Simulation summary

Compound  Symmetry  Method  Remark  Result
PdPt3Si2  Pmc21  r²SCAN  -  atomic volume 14.6 Å³/atom
Ta2TeSe2  P21/m  r²SCAN  -  DOS(EF) (with SOC) 0.34 per eV per atom
BaPt2Sn  Pnma  r²SCAN  -  ⟨q_Bader⟩(Ba) 1.34 e; ⟨q_Bader⟩(Pt) -1.04 e; ⟨q_Bader⟩(Sn) 0.73 e
In2Cr2F7  Cmmm  HSE06  -  calculated bandgap energy 0.00 eV
Ba4AsP2  I-42d  r2SCAN+rVV10  -  magnitude of CQ(As) 6.67 MHz; highest nuclear quadrupole resonance frequency of arsenic 3.34 MHz; Vzz(P) -0.83 ×10²¹ V/m²; EFG asymmetry parameter η at the P site 0.52
BaMnBr6  C2/c  r2SCAN+U+rVV10  -  atomic volume 30.8 Å³/atom
Na3TmSc2Se6  C2/m  r²SCAN  4f levels left out  formation energy relative to the convex hull 3 meV/atom; crystal density 4.70 g cm⁻³
Y4AsP2S  P2/m  r²SCAN  -  band center ε_3p − EF of occupied P states -3.15 eV; S 3p orbital occupancy per atom 4.7; band center ε_3p − EF of occupied S states -4.89 eV
TlNpBr5  C2/c  r2SCAN+rVV10  -  E_f -1.41 eV atom⁻¹
bismuth chromite  R3c  r2SCAN+U  -  CBM effective mass 0.56 mₑ
BiZnF5  C2/c  r²SCAN  -  Vzz(Bi) 18.3 ×10²¹ V/m²; EFG asymmetry parameter η at the Bi site 0.49; magnitude of CQ(Bi) 186 MHz; highest nuclear quadrupole resonance frequency of bismuth 30.4 MHz; Vzz(Zn) -7.06 ×10²¹ V/m²; EFG asymmetry parameter η at the Zn site 0.20
Cu2SnV3(PO4)6  P1  r2SCAN+U  -  net magnetic moment μ 0.08 Bohr magnetons per atom
aluminum(III) oxide  C2/m  r²SCAN  -  CBM effective mass 0.44 mₑ
FeTi4(PO4)6  P-1  r2SCAN+U  -  stiffness matrix element C45 -5.0 GPa; stiffness matrix element C46 -5.0 GPa; stiffness matrix element C56 -4.2 GPa
BiPt3O6  Cmmm  r²SCAN  -  mean Bader basin volume V_Bader of Bi 16.8 Å3; mean Bader basin volume V_Bader of Pt 15.8 Å3; mean Bader basin volume V_Bader of O 10.5 Å3
C12H16Te2  P21  r2SCAN+rVV10  -  atomic volume 10.3 Å³/atom